compound & space group & method & remark & result \\
\hline
B4ThV & No. 65 & r2SCAN & - & abs(m_spin) on V (SOC) 1.00 μB \\
CsO6Pa2 & No. 227 & r2SCAN & - & Pa atomic magnetic moment μ(Pa) 0.04 μB; O atomic magnetic moment μ(O) 0.15 μB \\
F6GeK2Mn & No. 148 & HSE06 & - & maximum absolute local magnetic moment on Mn (atomic-sphere integration) 4.25 μB \\
hexagonal PbPt & - & r2SCAN & - & worst-axis resistivity scaling figure of merit ρ0 × λ 15.6 ×10⁻¹⁶ Ω m² \\
Ca2Ge4InPt3 & No. 115 & r2SCAN & - & computed band gap including spin-orbit coupling 0.00 eV \\
C12H10O12Pb3 & C2/c & r2SCAN+rVV10 & - & n(C 2p) per atom summed over filled states 2.4; band center ε_2p − E_VBM of occupied C states -5.15 eV; n(O 2p) per atom summed over filled states 4.7; band center ε_2p − E_VBM of occupied O states -3.18 eV \\
V7Au & I4/mmm & r2SCAN & - & hyperbolic bandwidth 0.00 eV; interband ε2 averaged over 800–2500 nm 71 \\
RbAgCaCl4 & P21/m & HSE06 & - & computed direct band gap 4.95 eV; computed band gap including spin-orbit coupling 4.86 eV \\
Ce2N3Os & No. 71 & r2SCAN & - & ε1 at 633 nm -7.3; imaginary permittivity ε″ at 633 nm 14 \\
Al2GaTi3 & No. 65 & r2SCAN & - & EFG Vzz (Ga) -7.88 ×10²¹ V/m²; EFG asymmetry (Ga) 0.08; size of the Ga NMR quadrupolar coupling CQ 32.6 MHz; highest Ga NQR frequency 16.3 MHz \\
C16H14CoN8 & No. 14 & r2SCAN+rVV10 & - & energy above hull (E_hull) 227 meV atom⁻¹; cohesive energy (E_coh) 5.07 eV per atom; D_calc 1.53 g cm⁻³ \\
Y7Zn3 & No. 38 & r2SCAN & - & log-log slope of magnetic moment versus volume 1.49; bulk modulus 47.4 GPa \\
As4Cu3La2Pd & No. 115 & r2SCAN & - & atomic volume 18.7 Å3/atom \\
La2Ir4SnSi3 & P-4m2 & r2SCAN & - & Ir–Si nearest-neighbor distance 2.39 Å; Ir–Sn nearest-neighbor distance 2.59 Å; La–Ir nearest-neighbor distance 3.20 Å \\
CaCu4Pd & No. 187 & r2SCAN & - & interband part of Im ε(ω) at a photon energy of 3 eV 9.0; interband part of Im ε(ω) at a photon energy of 5 eV 4.4 \\
AuGa3Sc4 & No. 25 & r2SCAN & - & elastic constant C44 62.9 GPa; elastic constant C55 36.1 GPa; elastic constant C66 90.8 GPa \\
Cs2F12Mg3Np & No. 166 & r2SCAN+U & - & Np atomic magnetic moment μ(Np) 2.59 μB \\
Na2InCrS4 & P2/m & r2SCAN & - & Cr–S nearest-neighbor distance 2.47 Å; In–S nearest-neighbor distance 2.61 Å; Na–S nearest-neighbor distance 2.80 Å \\
Na3In3TeS8 & R-3m & r2SCAN & - & mean Bader effective charge QB of Na 0.87 e; mean Bader effective charge QB of In 1.46 e; mean Bader effective charge QB of Te 1.26 e; mean Bader effective charge QB of S -1.03 e \\
CoIr3P4Y2 & No. 115 & r2SCAN & metallic, and in good metals electrons carry most of the heat & ratio of bulk to shear moduli (K/G) 2.84; compressional wave velocity 5.22 km s⁻¹; shear sound velocity 2.56 km s⁻¹; average sound velocity 2.87 km s⁻¹; Debye temperature 341 K; theoretical minimum κL 0.91 W/(m K) \\
AuCaSi & No. 62 & r2SCAN & - & ε1 at 633 nm 6.1; imaginary permittivity ε″ at 633 nm 12 \\
AlNiZn2 & No. 194 & r2SCAN & - & computed E_gap 0.00 eV \\
In2La4Zn & No. 166 & r2SCAN & - & mean La Bader volume 29.4 Å³; mean Zn Bader volume 27.2 Å³; mean In Bader volume 43.6 Å³ \\
ThAu2In & Fm-3m & r2SCAN & - & absorption cross section per unit volume of a small sphere in water from 400 to 700 nm 24 μm²/μm³; absorption cross section per unit volume of a small sphere in water from 700 to 1350 nm 3.7 μm²/μm³ \\